Simulation summary

Formula, Space group, System, Theory, Remark, Result
HfRh2Ga, P4/mmm, "neutral N interstitial, 32-atom cell", HSE12s, -, density of states within about 0.4 eV of the Fermi level 0.298 states/eV per atom
SrPdSi, P213, -, DFT-HSE06, -, density of states within about 0.4 eV of the Fermi level 0.225 states/eV per atom
Hf2ZrTaS8, P2/m, "Bi dopant on a Hf site (site 1 of 2), 1 in 4", r2SCAN+D3(BJ)+SOC, -, density of states within about 0.4 eV of the Fermi level 0.319 states/eV per atom
Ag9In5, P3m1, -, MS2, doubtful, density of states within about 0.4 eV of the Fermi level 0.317 states/eV per atom
BaAu3Ge, C2/m, "Sb substituting for Ge, 1 in 6", DFT (LDA), -, density of states within about 0.4 eV of the Fermi level 0.387 states/eV per atom
Sc6AlSn, P4/mmm, "Sb dopant on a Sn site, 1 in 4", r2SCAN+SOC, -, density of states within about 0.4 eV of the Fermi level 1.448 states/eV per atom
TaNbN2, P-62m, "neutral Ta vacancy (site 2 of 2), 36-atom cell", DFT-r2SCAN, -, density of states within about 0.4 eV of the Fermi level 0.177 states/eV per atom
K2ScRuO6, Fm-3m, "Ca dopant on a Sc site, 1 in 4", DFT-PBEsol, -, density of states within about 0.4 eV of the Fermi level 0.374 states/eV per atom
ScPdZn4, F-43m, "neutral vacancy on the Pd sublattice, 24-atom cell", SG4, -, density of states within about 0.4 eV of the Fermi level 0.556 states/eV per atom
Sc4CP2, Pbam, -, r2SCAN+D3(BJ), -, density of states within about 0.4 eV of the Fermi level 0.612 states/eV per atom
Ge5Se6, C2/m, "neutral Ge vacancy (site 3 of 3), 33-atom cell", DFT-HSE06, -, density of states within about 0.4 eV of the Fermi level 0.349 states/eV per atom
Mo2CrRuN4, P3m1, "neutral antisite Cr on the Mo sublattice (site 2 of 2), 32-atom cell", DFT-r2SCAN, -, density of states within about 0.4 eV of the Fermi level 0.637 states/eV per atom
MnFeCo3Ni3, Pmmm, "Li substituting for Mn, 1 in 4", DFT-r2SCAN, -, density of states within about 0.4 eV of the Fermi level 0.714 states/eV per atom; spin polarisation near the Fermi level -60.99 %; net spin moment of the cell 52.23 μB; largest spin moment on one atom 3.524 μB
hexagonal Sb2Te, -, "P dopant on a Sb site (site 2 of 3), 1 in 24", rVV10, -, density of states within about 0.4 eV of the Fermi level 0.175 states/eV per atom
Cu2In2Sb, C2/m, "Pt substituting for Cu, 1 in 12", DFT-r2SCAN, -, density of states within about 0.4 eV of the Fermi level 0.380 states/eV per atom
Ba3ScFe2O9, P-3m1, "neutral Ba vacancy (site 2 of 2), 30-atom cell", DFT-r2SCAN, -, density of states within about 0.4 eV of the Fermi level 0.214 states/eV per atom; net spin moment of the cell 12.08 μB; largest spin moment on one atom 2.495 μB